Calculated properties

Within HSE06@PBE, Au substituting for Mg in K2NiF4-type Rb2MgF4 in I4/mmm (1 in 5) is found to have a calculated widest gap in the density of states around E_F of 2.564 eV, a calculated energy gap between occupied and unoccupied states of 2.464 eV, a total magnetic moment per cell of 1 Bohr magnetons and a maximum spin magnetic moment on a single atom of 0.620 Bohr magnetons.

Within PET-OMat-S (machine-learned potential), the (11-20) MnVBi2 surface in P-3m1, trigonal (6.3 Å thin film) is found to have a γ_surf of 0.81 J m-2.

A (100) film of LaMnAs (about 8 Å thick (on the ordered crystal's own axes)) was studied in r²SCAN, where its net magnetic moment μ equals 0.77 μB per atom.

TiPtSi2 in Pmn21 was studied in PBE, where its heat of formation equals -0.57 eV atom⁻¹.

Within PBE+D3(BJ), the neutral selenium vacancy (V_Se) (site 4 of 4) in ordered MoS0.75SeTe0.25 in Cm, monoclinic (supercell size: 24 atoms) is found to have an average outward movement of the atoms coordinating the defect site of -0.038 Å and a maximum host-atom displacement Δr_max of 0.048 Å.

Within r²SCAN, carbon substituting for nitrogen (C_N) (site 2 of 6) in InAl2N3 in Cm, monoclinic (site fraction 1/18) is found to have a total magnetic moment per cell of 1 Bohr magnetons and a maximum spin magnetic moment on a single atom of 0.342 Bohr magnetons.

Within r²SCAN, zirconium substituting for hafnium (Zr_Hf) in HfTa4C5 in R-3m, rhombohedral (site fraction 1/4) is found to have an a of 3.182 Å, a c of 38.91 Å, a mean dopant–neighbour distance over the 6 closest atoms of 2.308 Å and a relative change in volume per atom of 0.215 %.

A sheet of Mo2SSe3 in P21/m (2 layers) was studied in PBE+D3(BJ), where its hole effective mass (harmonic mean over directions) equals 1.341 m₀.

Within SevenNet-l3i5 (machine-learned potential), CaCdF4 in C2/m, monoclinic is found to have a lowest q = 0 optical phonon frequency ν_opt (minus sign if imaginary) of 83.21 1/cm.

Within PBE, a (0001)-oriented surface of low quartz (SiO2) (7.3 Å thin film) is found to have an E_vac − E_VBM of 8.49 eV. When SiO2 (amorphous) is measured, the ionisation energy is 9.4 eV.

Within PBE+D3(BJ), phosphorus substituting for sulfur (P_S) in ordered WS0.5Se1.5 in P3m1, trigonal (site fraction 1/4) is found to have a substitutional energy of 1.63 eV.

Phosphorus substituting for nitrogen (P_N) in ZrN in P63/mmc, hexagonal (25% P doping) was studied in rSCAN, where its near-Fermi-level density of states (DOS, window half-width ≈ 0.4 eV) equals 0.225 states/eV per atom.